Calculations on the reaction CNH* → CN* + H* on Si-terminated NbSi2(10-12) with RPBE//rev-vdW-DF2 (remark: the surface itself rearranges) yield an activation barrier from the adsorbed reactant of 1.41 eV.
With r2SCAN ΔSCF on r2SCAN+rVV10 geometries, we obtain for a surface Si atom (bonded to 3 Si, and to In of the adsorbate; 0.4 Å below the adsorbate-free surface's top heavy atom; one of 2 alike) beside reacted InCl3 (split into In (on Si) and 3 × Cl (on Si)) on bare Si(100) p(2×2) surface with tilted dimers (surface coverage 0.85 nm⁻²) (remark: its lab check passed, but had no case like this; other products may be lower) a core-level Si 2p3/2 binding energy (from the vacuum level of the adsorbate-free surface, calibrated to one measured line) of 104.31 eV, a core-level Si 2p3/2 binding-energy shift (relative to the substrate's own line) of 0.06 eV, an initial-state part of the Si 2p3/2 shift (relative to the substrate's own line) of 0.32 eV and a final-state (screening) part of the Si 2p3/2 shift (relative to the substrate's own line) of -0.26 eV.
With PBEsol ΔSCF on r2SCAN+rVV10 geometries, we obtain for an S atom (bonded to 3 Rh of the surface) of reacted COS (split into CO (on Rh) and S (on Rh)) on clean Rh(111) (surface coverage 1.01 nm⁻²) (remark: its lab check passed, but had no case like this; other products may be lower) a core-level S 2p3/2 binding energy (from the Fermi level, calibrated to one measured line) of 161.76 eV.
With r2SCAN-D4//ωB97X-D3(BJ), we obtain for the post-reaction complex for the gas-phase ligand metathesis RuOF4 + AlH3 → RuH(O)F3 + AlH2F (2S+1 = 1) (remark: not checked against measurements) an enthalpy at 298 K relative to the separated reactants of -321.7 kJ/mol.
Calculations on an Ag atom inserted into amorphous Ru80P20 (optimized from starting points in the largest free-volume pockets, avg. over sites) with PBEsol on r2SCAN geometries (remark: not checked against measurements; a learned potential made the glass) yield a solution energy (against bulk Ag) of 1.58 eV and a solution energy at the easiest hop's saddle (against bulk Ag) of 3.40 eV.
With scalar-relativistic r2SCAN, we obtain for the isolated neutral He–W diatomic system (ΔE = E_pair − ΣE_atom, lowest electronic state identified) (remark: not checked against measurements; lacks spin-orbit coupling, which matters here) an interaction energy (2 Å apart) of 0.588 eV, an interaction energy (2.2 Å apart) of 0.355 eV, an interaction energy (2.4 Å apart) of 0.218 eV, an interaction energy (2.6 Å apart) of 0.132 eV, an interaction energy (2.8 Å apart) of 0.079 eV and an interaction energy (3 Å apart) of 0.045 eV.
Calculations on an O vacancy in amorphous In-Zn oxide (In:Zn = 5:1) (Fermi level at the conduction band minimum, against ½O2) with HISS (remark: a learned potential made the glass; not checked against measurements; some of its traps are shallow in r2SCAN, and may ionise in a larger cell) yield a standard deviation over sites of the formation energy (charge 0) of 0.65 eV.
Calculations on Ga on Si's site in α-quartz SiO2 (P3221) (net spin 2 μB at charge +1 and 1 μB at charge 0, in a metastable form at charge 0) with DD-r2SCAN + one-dimensional multiphonon theory with HSE06 coupling (remark: from an extrapolated curve; such values missed their lab check badly, and real capture can be far faster) yield a direct multiphonon capture cross-section at 300 K (hole capture at charge 0) of 5.6e-15 cm².
Calculations on CH3CCCCH2* dissociation to CH2CCCCH2* + H* over the Ru/Si-terminated CsCl-type RuSi(110) slab with r2SCAN+rVV10//rev-vdW-DF2 (remark: the same calculation in rev-vdW-DF2 missed its lab check) yield an activation barrier from the adsorbed reactant of 0.78 eV.
With BEEF-vdW on rescaled rev-vdW-DF2 geometries, we obtain for Cu in place of one Mo atom 1.4 Å below the Mo(100) surface (remark: the same calculation in rev-vdW-DF2 missed its lab check on pure metals) a substitution energy (Cu taken from solid Cu, Mo returned to solid Mo) of 1.26 eV and a segregation energy (from the like site 4.6 Å deep, negative if this site is favored) of -0.04 eV.
Calculations on ZnBr on W(110) with rev-vdW-DF2 (remark: some starts fell apart, so it may be short-lived) yield a shortest bond from adsorbate Zn to surface W of 2.65 Å, a shortest bond from adsorbate Br to surface W of 2.69 Å and a Zn-Br bond length within the adsorbate of 2.52 Å.
With LAK, we obtain for substitutional Al on the Hf site in the TiN(001)/m-HfO2(010)/TiN(001) MIM stack, O-rich by 3.7 per nm² (in m-HfO2, 3.3 Å from the outermost atomic plane of the electrode at interface 1, coordinated by 6 O, 9.4×10¹³ cm⁻²) (remark: one site in one model) a number of Bader electrons that the electrode gains from the defect of -0.39 and a Bader charge of the Al atom of 2.60 e.
Calculations on the [011]-oriented step edge on the (100) face of Cu (Fm-3m, cubic) (unreconstructed monatomic step, vicinal (5 -1 1) surface, terrace width 6.3 Å, Cu atom with coordination number 10 (cutoff 3.03 Å)) with PBEsol yield an outward displacement from the bulk site (normal to the vicinal surface) of 0.05 Å, a mean change in its bond lengths from the bulk of -0.1 % and a centre of its occupied d states (relative to the Fermi level) of -2.66 eV.
With r2SCAN ΔSCF on r2SCAN+rVV10 geometries, we obtain for a C atom (bonded to H and 2 C) of intact adsorbed hexafluoroacetylacetone (enol) on Al2O3(0001) (α phase, clean surface) (surface coverage 0.73 nm⁻²) (remark: its lab check passed, but had no case like this; at best metastable, as a reacted form is lower; a bond of the surface opens) a core-level C 1s binding energy (from the vacuum level of the adsorbate-free surface, calibrated to one measured line) of 290.11 eV.
Calculations on the C self-interstitial (C(i)) in 3C-CSi (F-43m, cubic) (3C polytype, charge +1, spin 1/2, about D2 symmetry, nucleus: Si with 4 C at 1.87 to 1.90 Å, 3.08 Å from the atom with the most spin, mean of 4 alike) with HSE06 (remark: the isotropic part lacks core polarization) yield a principal ²⁹Si hyperfine value (smallest in size) of -3.20 MHz, a principal ²⁹Si hyperfine value (middle in size) of -3.27 MHz and a principal ²⁹Si hyperfine value (largest in size) of -4.43 MHz.
With r2SCAN, we obtain for an O atom (bonded to 2 In and 1 Ga; 2.67 Å from the defect) at interstitial H (charge -1; as H on metal; nearest metals Ga at 1.6 Å, Zn at 2.0 Å, In at 2.7 Å, Zn at 3.0 Å and Zn at 3.3 Å) in amorphous indium gallium zinc oxide with an atomic ratio of In:Ga:Zn = 4:2:3 (remark: not checked against measurements; a learned potential made the glass; usually not the lowest form at this charge; without the cell's charged background, about 0.2 eV higher per unit of positive charge; with the core hole its sign may differ) an initial-state O 1s binding-energy shift (relative to its element's mean in the defect-free film) of -0.49 eV and an initial-state O 1s binding-energy shift (relative to the same atom without the defect) of -0.14 eV.